First-principles data

Compound; System; Method; Remark; Result
clean (001) surface of silicon with 2×1 periodicity; "reaction SiH2Br2(g) → SiH2Br* + Br* (dissociative adsorption; the two halves go to the two atoms of one dimer) at whichever two nearby dimer atoms give the lowest path (bare Si and bare Si), A = 2.36 nm² per surface cell"; r2SCAN+rVV10; not checked against measurements; "ΔE_ads before reaction (negative if bound) -0.58 eV; energy of reaction, from isolated reactants to product -2.58 eV"
α-cristobalite SiO2(101) with 4.9 Si-H per nm²; etch step (*O)3SiH + H2O(g) → (*O)3Si(OH) + H2(g) (H2O replacing H), 1.63 nm² cell; r2SCAN+rVV10; not checked against measurements; "energy of adsorption before reaction (negative = favourable) -0.28 eV; ΣE(isolated products) − ΣE(isolated reactants) -1.08 eV; reaction energy from separated reactants to adsorbed products -1.14 eV; energy required to desorb the volatile reaction product 0.06 eV"